Relaxed structures from a DFT study of these cases:
- an O vacancy with added N near the interface of amorphous Al2O3 on amorphous InGaZnO4
- an O vacancy near the interface of amorphous Al2O3 on amorphous InGaZnO4

They can include metastable forms and reference structures, such as a clean host or a free molecule. Learned potentials proposed many of the starting structures, and made any amorphous part.

A periodic cell (Al52Ga20In20NO157Zn20, charge +5), relaxed in r2SCAN:
270
Lattice="11 0 0 0 11 0 0 0 25.6374" pbc="T T T"
O 0.289 9.903 0.248
Ga 8.307 3.662 0.274
O 7.585 9.47 0.265
In 2.623 3.93 0.555
O 5.69 7.156 0.597
Zn 6.881 0.22 0.678
Zn 3.6 0.513 0.71
O 9.082 5.207 1.028
In 9.43 9.051 1.043
Ga 5.748 5.285 1.058
In 0.015 6.115 1.147
In 3.616 7.506 1.101
O 1.441 7.693 1.147
O 5.935 3.209 1.226
O 3.906 5.343 1.481
O 9.027 2.575 1.625
Zn 10.925 2.909 1.641
O 0.449 0.989 1.749
O 3.132 2.187 1.727
O 3.342 9.806 1.657
Zn 1.48 9.623 1.815
O 5.644 0.311 2.229
O 0.94 4.431 2.258
O 9.696 7.46 2.493
Ga 5.626 2.086 2.596
O 8.823 10.44 2.599
O 6.503 5.636 2.814
Zn 8.51 5.736 2.813
Ga 10.375 0.325 3.028
O 4.43 7.755 3.105
Zn 8.59 2.817 3.445
Ga 2.803 2.108 3.51
O 0.417 9.744 3.457
In 4.408 9.939 3.452
Zn 4.915 4.828 3.818
O 1.113 6.752 3.774
O 4.544 2.803 3.94
Ga 10.756 7.979 3.917
O 6.952 1.927 3.993
Ga 1.317 4.9 4.022
O 9.354 4.407 4.242
In 6.241 7.462 4.168
Zn 2.954 7.18 4.25
O 3.051 0.469 4.366
O 9.796 1.397 4.387
In 7.732 10.982 4.364
O 6.198 9.577 4.506
O 1.564 2.961 4.552
O 3.161 5.224 4.629
O 8.116 7.089 4.953
Zn 1.548 10.191 4.969
O 3.038 8.948 5.076
Zn 10.685 2.971 5.322
O 6.239 4.4 5.321
Ga 5.819 2.619 5.51
O 10.707 8.275 5.71
O 0.709 4.885 5.912
In 8.369 5.195 5.868
O 5.197 6.918 5.931
O 8.545 10.405 6.231
Zn 3.523 0.719 6.256
In 2.642 4.096 6.402
O 4.156 2.503 6.592
O 6.835 1.571 6.65
Zn 0.354 6.621 6.665
In 8.804 8.3 6.68
O 0.952 10.882 6.671
In 4.034 8.318 6.801
Zn 5.632 5.375 7.001
O 9.853 2.629 7.076
O 4.548 10.408 7.192
In 9.973 0.502 7.364
O 9.493 6.348 7.373
O 1.882 7.687 7.464
O 7.369 4.66 7.608
Ga 1.012 9.323 7.671
In 6.729 10.747 7.69
O 7.087 8.708 7.825
O 4.064 4.814 7.988
O 1.985 3.026 8.085
In 7.711 2.712 8.304
O 10.259 9.226 8.321
Ga 3.983 2.817 8.575
In 0.054 3.318 8.728
O 8.309 0.702 8.899
O 4.272 8.322 8.89
Zn 8.278 5.681 8.962
O 2.091 9.86 9.147
Ga 4.001 10.243 9.053
O 5.825 2.633 9.162
O 3.591 1.075 9.274
O 10.883 1.194 9.322
Zn 2.402 7.803 9.479
O 9.139 3.856 9.58
Zn 1.72 0.708 9.727
O 6.083 6.107 9.661
In 6.306 8.182 9.657
Ga 4.462 5.307 9.802
Ga 10.106 8.25 9.903
O 5.736 10.384 9.861
O 8.524 7.277 10.016
O 0.649 7.377 10.3
O 3.759 3.671 10.38
Zn 5.324 1.414 10.487
O 0.72 4.392 10.55
In 9.464 0.465 10.704
O 3.303 6.489 10.714
Ga 2.177 3.362 11.231
O 9.671 9.464 11.212
O 1.696 1.622 11.429
In 9.749 4.185 11.556
O 7.587 1.428 11.713
In 1.431 6.251 11.849
Zn 7.976 6.973 11.812
O 3.5 9.184 11.802
Ga 4.361 7.409 12.045
O 6.075 8.337 11.968
O 7.997 5.058 12.119
O 4.653 1.023 12.214
Zn 5.162 10.176 12.16
O 5.339 5.907 12.591
O 10.122 0.351 12.802
O 2.268 4.393 12.8
N 7.294 1.727 12.894
O 10.596 2.995 12.889
Ga 0.843 1.19 12.995
Ga 9.965 9.271 13.092
Al 6.672 4.962 13.231
O 8.455 7.999 13.325
O 0.556 8.206 13.307
Ga 2.333 9.092 13.252
O 0.096 5.606 13.389
O 3.041 7.196 13.366
Zn 3.964 4.837 13.527
Ga 5.321 1.878 13.611
O 8.167 2.159 13.653
O 5.571 3.648 13.66
O 1.55 10.681 13.844
Al 0.753 3.93 13.868
Ga 6.766 8.458 13.899
O 6.284 10.227 14.013
O 1.487 2.324 14.238
Al 0.481 6.884 14.589
O 7.242 5.646 14.784
O 9.609 9.791 14.839
In 9.41 0.787 14.902
O 3.161 9.199 15.014
O 5.668 7.634 15.242
Al 3.553 7.49 15.321
O 5.238 1.413 15.385
O 4.068 5.702 15.351
O 1.894 6.73 15.602
Al 1.968 10.387 15.607
Al 6.143 10.897 15.648
O 0.838 4.287 15.662
O 10.18 7.113 15.696
Al 8.546 6.42 15.842
O 3.125 3.389 15.92
Al 5.75 5.747 15.864
Al 1.467 2.507 16.013
O 10.444 2.094 16.088
Al 2.456 5.055 16.089
O 7.772 0.304 16.203
O 8.14 8.159 16.283
Al 9.898 8.815 16.321
O 2.15 0.932 16.38
O 0.59 9.542 16.392
Al 4.601 2.717 16.505
O 5.723 4.088 16.674
O 8.792 4.926 16.784
O 5.537 9.721 16.791
Al 9.545 3.341 16.914
Al 6.521 8.197 16.945
O 7.908 2.681 17.319
O 6.657 6.321 17.339
O 3.92 7.636 17.28
Al 7.21 4.292 17.582
O 2.782 10.125 17.749
Al 7.823 1.02 17.833
O 2.515 5.215 17.85
Al 4.235 9.269 17.886
O 4.256 1.895 18
O 1.406 2.594 18.043
Al 1.074 9.53 18.103
Al 2.604 0.983 18.191
Al 2.78 6.853 18.406
O 10.154 8.999 18.408
O 10.099 3.36 18.587
O 1.364 7.859 18.574
O 6.422 0.426 18.675
O 9.36 0.714 18.667
Al 1.286 4.281 18.741
O 6.776 8.436 18.707
O 0.877 0.174 18.856
Al 10.88 1.759 18.878
O 0.087 5.57 18.859
Al 7.231 6.72 19.136
Al 10.722 7.301 19.242
O 7.517 4.692 19.281
O 8.979 6.72 19.261
Al 9.441 4.929 19.377
Al 5.081 1.438 19.547
Al 9.512 10.201 19.618
O 4.589 9.267 19.657
Al 6.394 9.894 19.839
O 3.303 0.803 19.953
O 3.499 6.684 19.996
O 5.984 6.317 20.335
O 1.961 4.192 20.399
O 0.494 1.882 20.548
O 5.997 2.756 20.452
O 8.032 10.133 20.492
Al 1.042 0.129 20.754
Al 6.148 4.566 20.83
Al 4.905 7.699 20.793
O 2.06 9.65 20.805
O 5.581 0.294 20.929
O 9.811 4.633 21.05
O 0.123 7.364 20.974
Al 3.756 10.336 21.008
O 10.486 10.308 21.047
Al 3.003 5.448 21.146
O 6.272 8.722 21.455
Al 1.371 2.965 21.566
O 4.414 4.522 21.684
Al 6.613 1.625 21.828
Al 1.667 8.117 21.775
Al 0.099 5.732 21.911
O 3.664 8.285 22.003
Al 7.645 9.586 22.143
O 8.276 2.299 22.237
O 1.873 6.278 22.205
O 7.207 4.824 22.312
Al 8.857 4.117 22.456
O 1.058 0.378 22.55
O 2.74 2.401 22.565
O 0.553 3.991 22.695
O 3.883 10.872 22.787
Al 10.634 10.189 22.87
O 7.057 0.084 23.023
Al 4.173 3.333 22.978
O 9.102 9.036 22.994
O 5.636 2.361 23.146
O 9.837 5.894 23.173
O 0.783 8.796 23.27
Al 2.507 0.797 23.353
O 5.057 6.453 23.52
Al 4.181 7.926 23.642
Al 6.598 5.753 23.709
Al 5.388 10.828 23.734
Al 8.693 1.62 23.846
Al 9.314 7.43 23.793
O 10.031 0.488 24.17
O 9.341 3.476 24.19
O 7.613 7.143 24.218
O 5.412 9.124 24.244
Al 0.12 3.933 24.368
O 4.109 3.483 24.744
O 2.873 8.053 24.786
O 2.174 0.535 25.018
Al 5.749 2.627 25.044
Al 1.084 8.376 25.014
O 6.709 4.582 25.091
O 5.202 0.809 25.212
O 7.519 1.918 25.171
Al 6.59 8.217 25.199
O 1.079 5.115 25.255
O 10.31 7.643 25.252
O 0.573 2.571 25.385
Al 0.46 0.741 25.508

A periodic cell (Al52Ga20In20NO157Zn20, charge +4, net moment 1 μB), relaxed in r2SCAN:
270
Lattice="11 0 0 0 11 0 0 0 25.6374" pbc="T T T"
O 0.312 9.91 0.247
Ga 8.301 3.663 0.33
O 7.6 9.464 0.275
In 2.609 3.921 0.548
O 5.721 7.159 0.639
Zn 6.924 0.228 0.668
Zn 3.575 0.551 0.7
In 9.458 9.063 1.034
O 9.08 5.204 1.085
Ga 5.745 5.281 1.08
In 3.627 7.485 1.083
O 1.455 7.706 1.14
O 5.946 3.179 1.244
In 0.018 6.121 1.164
O 3.896 5.343 1.425
O 3.381 9.848 1.649
O 3.143 2.188 1.737
O 9.024 2.564 1.674
Zn 10.924 2.901 1.662
O 0.449 0.986 1.759
Zn 1.514 9.633 1.805
O 0.963 4.418 2.247
O 5.867 0.271 2.368
O 9.709 7.478 2.485
Ga 5.749 2.079 2.649
O 8.888 10.461 2.591
O 6.489 5.589 2.838
Zn 8.513 5.755 2.882
Ga 10.431 0.325 3.099
O 4.421 7.732 3.089
Ga 2.861 2.109 3.525
Zn 8.698 2.781 3.533
O 0.466 9.735 3.455
In 4.39 9.9 3.464
O 1.137 6.74 3.71
Zn 4.97 4.792 3.902
Ga 10.79 7.972 3.897
O 4.611 2.767 3.962
Ga 1.39 4.9 3.998
O 7.039 1.95 4.066
Zn 2.957 7.171 4.243
In 6.188 7.386 4.234
In 7.583 10.886 4.186
O 9.384 4.425 4.271
O 3.082 0.461 4.37
O 9.97 1.419 4.486
O 1.644 2.99 4.558
O 3.209 5.231 4.622
O 6.12 9.489 4.561
O 8.095 7.019 4.934
Zn 1.58 10.178 4.987
O 3.039 8.921 5.072
Zn 10.777 3.107 5.349
O 6.248 4.422 5.41
Ga 5.843 2.646 5.582
O 10.694 8.242 5.679
O 0.776 4.933 5.885
In 8.361 5.14 5.917
O 5.166 6.885 6.014
O 8.49 10.365 6.051
Zn 3.59 0.743 6.247
In 2.682 4.141 6.446
O 4.152 2.524 6.626
In 8.8 8.283 6.646
O 0.891 10.867 6.631
O 6.794 1.577 6.717
Zn 0.356 6.634 6.685
In 3.979 8.292 6.845
In 9.916 0.626 7.024
O 9.864 2.751 7.042
Zn 5.692 5.474 7.244
O 4.523 10.377 7.168
O 9.506 6.33 7.379
O 1.859 7.727 7.482
In 6.742 10.685 7.616
O 7.401 4.62 7.674
Ga 0.966 9.368 7.71
O 7.101 8.654 7.817
O 4.038 4.805 8.043
O 1.97 3.083 8.126
O 10.223 9.148 8.3
In 7.686 2.668 8.397
Ga 3.981 2.841 8.638
O 8.404 0.635 8.656
In 0.041 3.298 8.794
O 4.255 8.344 8.943
Zn 8.367 5.627 9
Ga 4.026 10.25 9.045
O 10.956 1.179 9.172
O 2.077 9.871 9.159
O 3.619 1.075 9.277
O 5.808 2.668 9.255
O 5.975 6.129 9.497
Zn 2.365 7.842 9.532
O 9.139 3.827 9.6
Zn 1.746 0.752 9.679
In 6.325 8.187 9.701
O 5.805 10.411 9.745
Ga 4.399 5.324 9.889
Ga 10.079 8.154 9.85
O 8.47 7.245 10.029
O 0.594 7.231 10.242
In 9.557 0.341 10.447
O 3.691 3.691 10.435
Zn 5.398 1.333 10.507
O 0.54 4.116 10.834
O 3.197 6.496 10.754
O 9.701 9.411 11.139
O 8.219 1.862 11.257
Ga 2.19 3.299 11.378
O 1.813 1.538 11.46
In 9.416 3.692 11.695
In 1.293 6.083 11.81
O 3.474 9.201 11.848
Zn 8.197 6.934 11.888
O 7.93 5.063 12.047
O 6.018 8.327 11.996
N 7.632 0.993 12.13
Ga 4.316 7.4 12.068
O 4.819 1.084 12.282
Zn 5.079 10.191 12.369
O 5.231 5.812 12.474
O 10.295 0.443 12.57
O 2.179 4.367 12.91
Ga 1.021 0.996 12.996
Ga 9.984 9.404 13.004
Al 6.626 4.991 13.179
O 7.531 1.604 13.349
O 8.473 8.098 13.309
O 0.538 8.251 13.291
Ga 2.346 9.019 13.321
O 3.065 7.187 13.436
O 0.041 5.63 13.456
O 9.844 3.189 13.636
Zn 3.924 4.766 13.564
Ga 5.637 1.889 13.657
O 5.604 3.675 13.728
Ga 6.755 8.451 13.897
O 1.668 10.63 13.941
Al 0.44 3.944 14.004
O 6.159 10.162 14.096
O 1.208 2.34 14.178
In 9.322 1.166 14.625
Al 0.454 6.948 14.569
O 7.225 5.728 14.715
O 9.607 10.089 14.664
O 3.135 9.119 15.108
Al 3.545 7.424 15.335
O 5.621 7.621 15.254
O 5.267 1.441 15.409
O 4.051 5.655 15.391
O 1.839 6.661 15.596
O 10.113 7.256 15.607
Al 2.003 10.333 15.726
Al 6.156 10.922 15.694
O 3.047 3.373 15.836
O 0.65 4.209 15.823
Al 5.755 5.756 15.845
Al 8.502 6.507 15.827
Al 1.397 2.427 15.997
Al 9.808 9 16.04
O 7.803 0.365 16.143
Al 2.387 5.016 16.105
O 10.496 1.957 16.22
O 8.081 8.317 16.159
O 2.227 0.94 16.337
O 0.489 9.585 16.396
Al 4.576 2.756 16.453
O 5.763 4.102 16.671
O 8.865 5.005 16.715
Al 9.784 3.477 16.797
O 5.497 9.747 16.829
Al 6.496 8.24 16.918
O 8.098 2.745 17.231
O 6.762 6.373 17.258
O 3.901 7.588 17.302
Al 7.317 4.286 17.501
O 2.71 10.099 17.681
Al 7.908 1.088 17.753
O 2.452 5.181 17.854
Al 4.167 9.243 17.865
O 4.271 1.949 17.968
O 1.462 2.561 18.045
Al 0.966 9.532 18.117
Al 2.616 1.016 18.17
Al 2.728 6.822 18.407
O 10.261 3.467 18.536
O 6.493 0.498 18.634
O 1.364 7.886 18.591
O 10.185 9.052 18.59
O 9.362 0.775 18.722
Al 1.189 4.26 18.749
O 6.776 8.445 18.684
Al 10.902 1.764 18.814
O 0.889 0.182 18.866
O 0.102 5.657 18.934
Al 7.239 6.727 19.101
O 7.557 4.706 19.213
O 8.97 6.762 19.296
Al 10.704 7.379 19.297
Al 9.455 4.984 19.371
Al 5.126 1.474 19.488
O 4.572 9.28 19.63
Al 9.496 10.272 19.677
Al 6.397 9.921 19.788
O 3.34 0.823 19.897
O 3.485 6.67 19.983
O 5.978 6.312 20.29
O 1.93 4.194 20.402
O 0.482 1.9 20.522
O 6.015 2.774 20.458
O 8.004 10.156 20.509
Al 1.017 0.153 20.762
Al 6.142 4.577 20.824
Al 4.888 7.704 20.752
O 5.581 0.308 20.881
O 2.076 9.698 20.851
O 9.8 4.64 21.044
O 0.117 7.408 21.031
Al 3.777 10.398 20.97
Al 2.984 5.441 21.136
O 10.459 10.366 21.107
O 6.25 8.713 21.438
Al 1.354 2.964 21.564
O 4.412 4.536 21.687
Al 6.614 1.62 21.829
Al 1.68 8.135 21.792
Al 0.097 5.742 21.902
O 3.659 8.234 22.003
Al 7.617 9.577 22.14
O 1.864 6.269 22.21
O 8.276 2.307 22.262
O 7.202 4.834 22.314
Al 8.86 4.135 22.46
O 1.044 0.43 22.564
O 2.745 2.414 22.551
O 0.525 3.977 22.701
O 3.896 10.884 22.779
Al 10.629 10.213 22.897
O 7.019 0.073 23.013
Al 4.179 3.339 22.977
O 9.083 9.044 23.008
O 5.638 2.358 23.156
O 9.828 5.89 23.172
Al 2.513 0.811 23.34
O 0.794 8.83 23.286
O 5.054 6.422 23.594
Al 4.191 7.904 23.636
Al 6.604 5.74 23.732
Al 9.314 7.433 23.79
Al 5.381 10.814 23.754
Al 8.719 1.664 23.871
O 10.029 0.503 24.205
O 9.334 3.49 24.221
O 7.619 7.131 24.232
O 5.417 9.107 24.251
Al 0.113 3.944 24.377
O 4.104 3.454 24.75
O 2.884 8.059 24.783
O 2.175 0.554 25.007
Al 1.094 8.38 25.014
Al 5.752 2.619 25.057
O 6.711 4.567 25.117
O 7.528 1.912 25.189
O 10.32 7.644 25.246
Al 6.599 8.209 25.215
O 5.216 0.789 25.252
O 1.068 5.132 25.255
O 0.579 2.586 25.402
Al 0.464 0.751 25.52

A periodic cell (Al52Ga20In20NO157Zn20, charge +4, net moment 1 μB), relaxed in r2SCAN:
270
Lattice="11 0 0 0 11 0 0 0 25.6374" pbc="T T T"
O 0.272 9.915 0.25
Ga 8.295 3.686 0.273
O 7.573 9.49 0.26
In 2.611 3.941 0.559
O 5.705 7.177 0.645
Zn 6.859 0.232 0.693
Zn 3.603 0.512 0.727
O 9.062 5.231 1.037
Ga 5.723 5.296 1.085
In 3.611 7.532 1.114
In 9.41 9.073 1.063
O 5.899 3.229 1.216
In 0.002 6.126 1.151
O 1.423 7.706 1.154
O 3.875 5.382 1.44
O 9.027 2.595 1.609
Zn 10.926 2.911 1.642
O 0.427 0.99 1.749
O 3.109 2.192 1.731
O 3.326 9.8 1.678
Zn 1.463 9.639 1.816
O 5.567 0.336 2.2
O 0.93 4.437 2.255
O 9.683 7.472 2.498
Ga 5.598 2.108 2.586
O 8.78 10.464 2.616
Zn 8.489 5.761 2.82
O 6.479 5.625 2.856
Ga 10.339 0.337 3.026
O 4.434 7.77 3.127
Zn 8.583 2.845 3.427
O 0.38 9.745 3.448
Ga 2.801 2.087 3.521
In 4.398 9.962 3.485
O 1.105 6.741 3.772
O 6.94 1.959 3.942
O 4.529 2.815 3.94
Zn 4.956 4.835 3.937
Ga 10.749 7.971 3.921
Ga 1.319 4.887 4.023
O 9.341 4.423 4.245
In 6.233 7.496 4.2
Zn 2.95 7.169 4.252
O 3.02 0.455 4.38
O 9.782 1.431 4.378
In 7.739 0.051 4.458
O 1.554 2.954 4.54
O 6.206 9.613 4.516
O 3.16 5.221 4.637
O 8.123 7.102 4.937
Zn 1.54 10.138 4.936
O 3.041 8.92 5.092
Zn 10.683 2.973 5.348
O 6.222 4.362 5.427
Ga 5.788 2.567 5.513
O 10.752 8.275 5.716
In 8.319 5.206 5.847
O 0.716 4.858 5.914
O 5.238 6.888 5.982
O 8.656 10.378 6.217
Zn 3.257 0.683 6.391
In 2.655 4.048 6.391
O 6.908 1.464 6.518
O 4.155 2.411 6.554
Zn 0.383 6.599 6.658
In 8.819 8.305 6.67
O 1.095 10.872 6.687
In 4.059 8.307 6.818
O 9.901 2.564 7.112
Zn 5.682 5.413 7.197
O 4.496 10.401 7.215
O 9.518 6.361 7.343
In 10.032 0.439 7.417
O 1.911 7.644 7.467
O 7.459 4.637 7.638
Ga 1.061 9.281 7.665
In 6.673 10.754 7.736
O 7.098 8.717 7.812
O 2.01 2.829 7.976
O 4.02 4.724 7.987
In 7.795 2.663 8.2
O 10.296 9.24 8.306
Ga 4.002 2.734 8.523
In 0.134 3.232 8.781
O 8.32 0.662 8.862
Zn 8.486 5.626 8.944
O 4.276 8.295 8.915
O 5.874 2.448 8.97
Ga 4.02 10.206 9.098
O 2.094 9.808 9.167
O 3.606 1.026 9.312
O 10.889 1.126 9.39
O 5.981 6.063 9.45
Zn 2.403 7.787 9.51
O 9.188 3.799 9.574
In 6.325 8.115 9.644
Zn 1.729 0.629 9.78
Ga 4.394 5.263 9.815
Ga 10.084 8.269 9.889
O 5.782 10.332 9.858
O 8.508 7.254 9.989
O 0.599 7.347 10.237
O 1.019 4.314 10.348
O 3.907 3.558 10.387
Zn 5.379 1.483 10.478
In 9.364 0.436 10.718
O 3.242 6.443 10.732
Ga 2.29 3.254 11.226
O 9.612 9.439 11.221
O 1.869 1.508 11.474
O 7.837 1.863 11.637
In 9.227 3.662 11.649
In 1.273 6.01 11.649
Zn 8.134 6.981 11.834
O 3.499 9.181 11.765
O 6.063 8.286 11.968
O 7.91 5.098 12.095
Ga 4.314 7.386 12.054
Zn 5.185 10.149 12.116
O 4.852 1.021 12.198
O 5.265 5.852 12.537
O 10.818 3.035 12.588
O 10.115 0.369 12.782
O 2.3 4.332 12.772
Ga 0.849 1.169 12.956
N 7.533 1.726 12.972
Ga 9.978 9.314 13.118
Al 6.615 4.986 13.232
Ga 2.347 9.083 13.245
O 0.55 8.253 13.298
O 0.15 5.617 13.383
O 3.094 7.26 13.44
O 8.465 8.007 13.362
Ga 5.589 1.845 13.587
Zn 3.951 4.78 13.562
O 8.322 2.455 13.737
O 5.59 3.635 13.679
Al 0.766 3.937 13.807
O 1.56 10.679 13.822
Ga 6.74 8.436 13.876
O 6.26 10.19 14.027
O 1.358 2.302 14.255
Al 0.527 6.915 14.538
O 7.227 5.684 14.766
O 9.587 9.861 14.848
In 9.348 0.869 14.88
O 3.166 9.233 15.044
Al 3.551 7.509 15.305
O 5.667 7.637 15.261
O 5.274 1.414 15.356
O 4.062 5.703 15.356
O 0.82 4.293 15.635
O 1.892 6.748 15.617
O 10.197 7.15 15.628
Al 1.954 10.41 15.579
Al 6.134 10.882 15.649
Al 8.576 6.445 15.776
O 3.107 3.392 15.883
Al 5.739 5.767 15.873
Al 1.432 2.514 16.011
O 10.432 2.094 16.147
Al 2.437 5.064 16.077
O 7.751 0.332 16.209
O 8.154 8.148 16.305
Al 9.9 8.839 16.289
O 2.144 0.945 16.371
Al 4.602 2.722 16.446
O 0.587 9.562 16.386
O 5.727 4.093 16.653
O 8.788 4.966 16.762
O 5.54 9.723 16.812
Al 9.552 3.384 16.918
Al 6.526 8.198 16.951
O 7.923 2.724 17.348
O 3.905 7.643 17.285
O 6.621 6.325 17.367
Al 7.204 4.335 17.574
Al 7.82 1.054 17.828
O 2.476 5.218 17.841
O 2.78 10.154 17.776
Al 4.219 9.274 17.881
O 4.268 1.913 17.96
O 1.413 2.601 18.042
Al 1.07 9.556 18.093
Al 2.61 1.01 18.172
Al 2.75 6.86 18.387
O 10.148 9.028 18.416
O 10.145 3.417 18.585
O 1.356 7.893 18.586
O 6.427 0.453 18.679
O 9.348 0.75 18.684
Al 1.232 4.295 18.733
O 6.769 8.451 18.717
O 0.864 0.188 18.864
Al 10.881 1.774 18.861
O 0.071 5.624 18.87
Al 7.219 6.738 19.147
O 7.519 4.723 19.281
O 8.963 6.76 19.3
Al 10.708 7.349 19.256
Al 9.432 4.974 19.387
Al 5.086 1.474 19.517
Al 9.503 10.229 19.619
O 4.578 9.292 19.66
Al 6.386 9.915 19.832
O 3.308 0.858 19.933
O 3.481 6.696 19.977
O 5.968 6.339 20.349
O 5.99 2.785 20.447
O 1.93 4.21 20.392
O 0.477 1.897 20.545
O 8.022 10.149 20.495
Al 1.022 0.146 20.759
Al 6.132 4.59 20.838
Al 4.879 7.724 20.782
O 2.076 9.691 20.832
O 5.566 0.326 20.919
O 0.12 7.398 20.988
Al 3.762 10.409 20.982
O 9.801 4.651 21.054
Al 2.98 5.465 21.129
O 10.474 10.318 21.054
O 6.248 8.746 21.461
Al 1.356 2.98 21.561
O 4.393 4.546 21.682
Al 6.596 1.647 21.827
Al 1.673 8.136 21.784
Al 0.088 5.754 21.913
O 3.643 8.241 22.018
Al 7.63 9.6 22.142
O 8.262 2.315 22.243
O 1.856 6.281 22.206
O 7.195 4.842 22.319
Al 8.847 4.135 22.459
O 1.038 0.402 22.559
O 2.727 2.412 22.559
O 0.535 3.998 22.696
O 3.875 10.883 22.778
Al 10.621 10.202 22.876
O 7.034 0.096 23.019
Al 4.154 3.356 22.976
O 9.087 9.051 22.996
O 5.625 2.396 23.14
O 9.822 5.914 23.173
O 0.775 8.813 23.279
Al 2.497 0.806 23.356
O 5.04 6.438 23.588
Al 6.592 5.761 23.727
Al 4.164 7.912 23.655
Al 5.373 10.82 23.735
Al 9.3 7.447 23.8
Al 8.677 1.635 23.853
O 10.013 0.5 24.175
O 9.33 3.491 24.194
O 7.6 7.158 24.223
O 5.393 9.121 24.253
Al 0.112 3.935 24.369
O 4.086 3.487 24.741
O 2.858 8.066 24.798
O 2.171 0.534 25.023
Al 5.731 2.638 25.039
Al 1.068 8.388 25.024
O 6.707 4.596 25.106
O 5.188 0.818 25.197
O 7.5 1.932 25.174
Al 6.578 8.225 25.213
O 1.057 5.123 25.257
O 10.291 7.66 25.26
O 0.57 2.573 25.382
Al 0.453 0.747 25.508
